First-principles data

With r2SCAN+rVV10, we obtain for the reaction HF(g) → F(surface) + 1/2 H2(g) on clean ZrN(100) surface after uptake of 19.1 F atoms/nm² (0.84 nm² cell) (remark: not checked against measurements; a rebuilt layer, which a real surface needn't reach; the slab may be too thin) a cumulative average reaction energy up to this coverage, starting from zero of -1.77 eV.

Calculations on the reaction O(surface) + F2(g) → 2 F(surface) + 1/2 O2(g) on fluorinated anatase TiO2(001), with 4.7 terminal F per nm², after replacing 1.6 O per nm² by 2 F each (1.28 nm² cell) with HSE06//r2SCAN+rVV10 (remark: not checked against measurements; a rebuilt layer, which a real surface needn't reach) yield a cumulative average reaction energy up to this coverage, starting from zero of -4.33 eV.

Calculations on the reaction HF(g) → F(surface) + 1/2 H2(g) on initially bare Au(111), after adsorbing 20.6 F per nm² (0.87 nm² cell) with rev-vdW-DF2//r2SCAN+rVV10 (remark: r2SCAN+rVV10 missed its lab check; a rebuilt layer, which a real surface needn't reach) yield a cumulative average reaction energy up to this coverage, starting from zero of 1.18 eV.

Calculations on the reaction 1/2 Cl2(g) → Cl(surface) on CoSi2(111) with Si–Co–Si trilayer termination and 16.4 Cl atoms nm⁻² adsorbed on the initially clean surface (1.10 nm² cell) with r2SCAN+rVV10 (remark: not checked against measurements; a rebuilt layer, which a real surface needn't reach; r2SCAN+rVV10's magnetism here may be an artefact) yield a cumulative average reaction energy up to this coverage, starting from zero of -1.67 eV and an interval-averaged reaction energy (coverage from 12.8/nm² to the current coverage) of -0.90 eV.

With HSE06//r2SCAN+rVV10, we obtain for the reaction NH2(surface) + 1/2 F2(g) → F(surface) + 1/2 N2(g) + H2(g) on GaN(10-10) with NH2 singly capping each uppermost Ga and H singly capping each uppermost N, 6.1 NH2 per nm² of which are substituted by F (0.99 nm² cell) (remark: not checked against measurements) a cumulative average reaction energy up to this coverage, starting from zero of -2.55 eV.